Calculated properties

r2SCAN predicts that Ca₂ScSe₃ (calcium scandium selenide) (Fddd, orthorhombic) has a ρλ along the worst axis of 28.7 ×10⁻¹⁶ Ω m².

r2SCAN gives the Ag-In-Sn compound Ag₅InSn₂ (I4/mmm, tetragonal) an atomic volume of 19.9 Å³/atom.

r2SCAN gives Sc₂SiAs (Cmcm, orthorhombic) an ε_2^inter(3 eV) of 15 and an ε_2^inter(5 eV) of 8.9.

r2SCAN+U predicts that AgCoS₂O₈ (C2/m, monoclinic) has an Ag 4d contribution to N(E_F) in states per eV per Ag atom of 0.28, a Co 3d contribution to N(E_F) in states per eV per Co atom of 0.25, a S 3p contribution to N(E_F) in states per eV per S atom of 0.004 and an O 2p contribution to N(E_F) in states per eV per O atom of 0.065.

r2SCAN+rVV10 gives Zn2AsI (I-42d) a CBM effective mass of 0.14 mₑ.

r2SCAN predicts that LiAcZr₂N₄ (lithium actinium zirconium nitride) (Cmcm, orthorhombic) has a V_zz at the Zr nucleus of -5.41 ×10²¹ V/m², a quadrupole asymmetry parameter for zirconium of 0.68, a magnitude of the Zr quadrupole coupling constant of 23.0 MHz and a frequency of the uppermost Zr NQR line of 6.42 MHz.

HSE06 gives barium orthothiosilicate (Ama2, orthorhombic) a theoretical band gap of 4.09 eV.

r2SCAN predicts that the Mo-Ga compound MoGa₁₂ (Im3̄m, cubic) (remark: metallic, and in good metals electrons carry most of the heat) has a K/μ of 1.45, a longitudinal acoustic velocity of 4.92 km s⁻¹, a S-wave velocity V_S of 2.95 km s⁻¹, an average speed of sound of 3.26 km s⁻¹, a Debye temperature θ_D of 372 K and a minimum lattice thermal conductivity κ_min of 0.88 W/(m K).